DFT results

Q: What does learned potential, on a structure that it relaxed and DFT didn't give for ReB2-type RuB$_2$(10$\bar{1}$0) surface (slab: large)?
A: The H$_2$O adsorption energy from a machine learning potential (structure relaxed with that potential, not DFT) is -0.70 eV, the NH$_3$ adsorption energy from a machine learning potential (structure relaxed with that potential, not DFT) is -1.58 eV and the ΔE$_{ads}$(H$_2$O) − ΔE$_{ads}$(NH$_3$) predicted by a machine-learning force field (MLFF) on a structure relaxed by the MLFF rather than DFT is 0.89 eV.

Task: estimate the learned potential, on a structure that it relaxed and DFT didn't result for HgMnTe$_3$O$_{12}$(001) surface (space group P2/c).
Answer: H$_2$O adsorption energy from a machine learning potential (structure relaxed with that potential, not DFT) -1.14 eV, NH$_3$ adsorption energy from a machine learning potential (structure relaxed with that potential, not DFT) -1.86 eV and ΔE$_{ads}$(H$_2$O) − ΔE$_{ads}$(NH$_3$) predicted by a machine-learning force field (MLFF) on a structure relaxed by the MLFF rather than DFT 0.72 eV

Q: What does learned potential, on a structure that it relaxed and DFT didn't give for WO$_3$(100) surface (space group Pmn2$_1$)?
A: The H$_2$O adsorption energy from a machine learning potential (structure relaxed with that potential, not DFT) is -0.27 eV, the NH$_3$ adsorption energy from a machine learning potential (structure relaxed with that potential, not DFT) is -0.69 eV and the ΔE$_{ads}$(H$_2$O) − ΔE$_{ads}$(NH$_3$) predicted by a machine-learning force field (MLFF) on a structure relaxed by the MLFF rather than DFT is 0.42 eV.

Task: estimate the learned potential, on a structure that it relaxed and DFT didn't result for the (001) surface of CsW2O6F (space group C2).
Answer: H$_2$O adsorption energy from a machine learning potential (structure relaxed with that potential, not DFT) -0.66 eV